Calculated properties

ScNaGeS$_4$ (Pnma), gap: G0W0, wavelength: 589, thickness: 500 by r²SCAN with independent particles and G0W0's gap, at long wavelengths => long-wavelength refractive index (IPA) 2.27, long-wavelength birefringence in the independent-particle approximation 0.083
wurtzite magnesium telluride, gap: G0W0, wavelength: 589, thickness: 500 by r²SCAN+rVV10 with independent particles and G0W0's gap, at long wavelengths => long-wavelength refractive index (IPA) 2.17, long-wavelength birefringence in the independent-particle approximation 0.014